Calculated properties

At the r²SCAN (on a learned potential's structures, which DFT didn't relax again where its forces were small, with any size correction from that potential's own relaxations) level, rocksalt SrO in Fm$\bar{3}$m, No. 225 shows a 3D migration barrier of interstitial H of 0.798 eV.